{"formula": "Fe2Co5", "sg": "C2/m", "xc": "r2SCAN meta-GGA", "volume [Å³ per atom]": 11.2}
{"formula": "La2Zn5Al", "sg": "Cmcm", "xc": "r2SCAN meta-GGA", "volume [Å³ per atom]": 21.0}
{"formula": "Sr5PtIn2", "sg": "Pbam", "xc": "r2SCAN meta-GGA", "volume [Å³ per atom]": 37.7}
{"formula": "MnPd3Zn2", "sg": "P4/mmm", "xc": "r2SCAN meta-GGA", "volume [Å³ per atom]": 14.2}
{"formula": "Y3Ag3TiSe8", "sg": "R-3m", "xc": "r²SCAN+rVV10", "volume [Å³ per atom]": 24.6}
{"formula": "Ti3TaSn2C2", "sg": "P3m1", "xc": "r2SCAN meta-GGA", "volume [Å³ per atom]": 15.0}
{"formula": "K2UNp2S6", "sg": "C2/m", "xc": "r²SCAN+rVV10", "volume [Å³ per atom]": 29.1}
{"formula": "Ta3NbGa2C2", "sg": "P3m1", "xc": "r2SCAN meta-GGA", "volume [Å³ per atom]": 14.2}
{"formula": "C38H28N2O8", "sg": "P-1", "xc": "r²SCAN+rVV10", "volume [Å³ per atom]": 9.8}
{"formula": "KLuCoO3", "sg": "Cmcm", "xc": "r²SCAN+U", "volume [Å³ per atom]": 15.7}
{"formula": "RaClF", "sg": "P4/nmm", "xc": "r²SCAN+rVV10", "volume [Å³ per atom]": 24.9}
{"formula": "Ca2Ru3B5", "sg": "C2", "xc": "r2SCAN meta-GGA", "volume [Å³ per atom]": 13.8}
{"formula": "TlHgO(PO4)", "sg": "C2/c", "xc": "r2SCAN meta-GGA", "volume [Å³ per atom]": 13.9}
{"formula": "BaMg9Pt2", "sg": "I4_1/amd", "xc": "r2SCAN meta-GGA", "volume [Å³ per atom]": 22.3}
{"formula": "Ni3Pt3Al2", "sg": "Pmmm", "xc": "r2SCAN meta-GGA", "volume [Å³ per atom]": 13.0}
{"formula": "MgZrPd6", "sg": "P4/mmm", "xc": "r2SCAN meta-GGA", "volume [Å³ per atom]": 15.6}